{"compound": "ZnWF6", "space_group": "P312", "method": "DFT-LDA", "remark": "doubtful: a missing or small moment may come from starting with too little spin, or none", "formation energy [eV/atom]": -2.4}
{"compound": "niobium cobalt iridium silicide NbCoIrSi₂", "space_group": "No. 119", "method": "r2SCAN meta-GGA", "formation energy [eV/atom]": -0.5}
{"compound": "Heusler TiRu2Al", "space_group": "Fm-3m", "method": "r2SCAN+SOC", "formation energy [eV/atom]": -0.8}
{"compound": "calcium zinc gallium silicide CaZn₂GaSi", "space_group": "No. 119", "method": "r2SCAN+SOC", "formation energy [eV/atom]": -0.3}
{"compound": "La₃LuS₄TeSe", "space_group": "No. 1", "method": "GGA-PBEsol", "formation energy [eV/atom]": -2.0}
{"compound": "yttrium thallium lead iodide YTlPbI₆", "space_group": "No. 149", "method": "GGA-PBEsol", "formation energy [eV/atom]": -1.2}
{"compound": "YSbO₄", "space_group": "No. 14", "method": "DFT-LDA", "remark": "doubtful: it includes the strain energy of another functional's geometry", "formation energy [eV/atom]": -2.7}
{"compound": "Hf₂CS", "space_group": "No. 166", "method": "GGA-PBEsol", "formation energy [eV/atom]": -1.3}
{"compound": "TiIrGeSi", "space_group": "No. 99", "method": "GGA-PBEsol", "formation energy [eV/atom]": -0.5}
{"compound": "TiCrSi₄C₆", "space_group": "No. 25", "method": "GGA-PBEsol", "formation energy [eV/atom]": 0.0}
{"compound": "Ag2PbSnS2Se2", "space_group": "C2", "method": "DFT-LDA", "formation energy [eV/atom]": -0.3}
{"compound": "TaTiGe₂Si₂", "space_group": "No. 12", "method": "HSE06 hybrid DFT", "formation energy [eV/atom]": -0.3}
{"compound": "Ti₄AuSiN₂", "space_group": "No. 187", "method": "r2SCAN+SOC", "formation energy [eV/atom]": -1.3}
{"compound": "Ir-Rh-Al compound IrRh₂Al₃", "space_group": "No. 123", "method": "HSE06 hybrid DFT", "formation energy [eV/atom]": -1.3}
{"compound": "V-Cr-W compound V₃CrW₂", "space_group": "No. 38", "method": "HSE06 hybrid DFT", "remark": "doubtful: the reference from which the result counts may be unsound", "formation energy [eV/atom]": 0.1}
{"compound": "MgCu₂InGaS₅", "space_group": "No. 8", "method": "PET-OMat-S (machine-learned potential)", "formation energy [eV/atom]": -0.7}
{"compound": "CaSeO₄", "space_group": "No. 88", "method": "DFT-LDA", "formation energy [eV/atom]": -2.0, "experiment": "CaSeO4 (phase not stated): formation enthalpy -265.25 kcal/mol, or -1.9171 eV/atom (298 K)"}
{"compound": "CsRbLi2I4", "space_group": "Imm2", "method": "r2SCAN meta-GGA", "formation energy [eV/atom]": -1.7}
{"compound": "MgCd4Hg3S8", "space_group": "P3m1", "method": "r2SCAN+D3(BJ)", "formation energy [eV/atom]": -0.7}
{"compound": "Ca₂SiF₈", "space_group": "No. 12", "method": "PBEsol+D3", "formation energy [eV/atom]": -3.7}
{"compound": "Sr₂Bi₂O₂Se₃", "space_group": "No. 12", "method": "r2SCAN meta-GGA", "formation energy [eV/atom]": -1.7}
{"compound": "hafnium indium nitride Hf₃InN", "space_group": "No. 221", "method": "rVV10", "formation energy [eV/atom]": -0.7}
{"compound": "Mg-Sc-Au-Zn compound Mg₂Sc₂Au₃Zn", "space_group": "No. 115", "method": "rev-vdW-DF2", "formation energy [eV/atom]": -0.7}
{"compound": "TiTaMo2", "space_group": "F-43m", "method": "rVV10", "formation energy [eV/atom]": -0.1}